Calculations on substitutional N at the O site in amorphous InGaZnO₄ quenched at 270 K/ps (O site originally coordinated by two Zn (1.87, 1.98 Å) and two In (2.08, 2.22 Å), Fermi level at the CBM, relative to ½N₂ and ½O₂) with r2SCAN meta-GGA (remark: a learned potential made the glass; not checked against measurements, and a related check on crystals missed; one site in one model; includes a lasting rearrangement of the glass) yield a formation energy (charge +1) of 5.14 eV. Calculations on the reaction O-AlMeCl* + H2O → O-AlCl(OH)* + CH4 (co-reactant's ligand exchange; following O-H* + AlMe2Cl → O-AlMeCl* + CH4; the grafted Al is bonded to one O and one OH of the surface) on α-cristobalite SiO₂(101) surface with a single-silanol density of 4.9 nm⁻² (1.63 nm² slab cell) with HSE06-D3(BJ)//r2SCAN+rVV10 (remark: r2SCAN+rVV10 missed its lab check on barriers) yield an activation barrier (from the adsorbed state) of 1.21 eV, a transition-state energy (relative to the separated reactants) of 0.11 eV and a reverse barrier (from the adsorbed products) of 1.66 eV. Calculations on the reaction Hf(MeCp)2Me(OMe) → C14H19HfO* + H* (by C-H scission; Hf(MeCp)2Me(OMe) = methoxo(methyl)bis(methylcyclopentadienyl)hafnium) at a full inhibitor layer of (dimethylamino)trimethylsilane (bound by SiMe3(NMe2) → SiC5H14N* + ½ H2; 1.9 per nm²), less one molecule per cell, on Ru (0001), bare (in-plane cell area 1.57 nm², pressure of the gas 10 Pa) with transition-state theory on rev-vdW-DF2//r2SCAN+rVV10 (remark: not checked against measurements; an unconfirmed saddle; other bonds change too; the inhibitors move aside, over an unknown barrier; with estimated vibrations) yield a log10 of the reverse rate constant in s⁻¹ (250 °C) of 2.3 and a log10 of the reaction probability per collision (250 °C) of 0.0.